First-principles data

At the r²SCAN+rVV10 shifted to the HSE06 gap level, C10H12N4O4 (P21) shows a n∞ of 1.73, a high-frequency relative permittivity of 2.99, a refractive index n (λ = 589 nm) of 1.76, a zero-frequency electronic birefringence Δn(0) of 0.146, a double refraction for 589 nm light of 0.165 and a νd of 29.
According to r²SCAN, Pt3Sr2Si5 (Ibam) has a Vzz at the Sr nucleus of 2.64 ×10²¹ V/m², an asymmetry parameter η of the Sr EFG tensor of 0.81, a Sr quadrupolar coupling constant CQ (absolute value) of 19.5 MHz and a highest nuclear quadrupole resonance frequency of strontium of 3.06 MHz.
At the r²SCAN level, Pt15Pd4Rh (P4/mmm) shows a DOS(EF) of 1.51 per eV per atom.
According to r²SCAN, WFeNi14 (P4/mmm) has a cell volume per atom of 10.9 A^3/atom.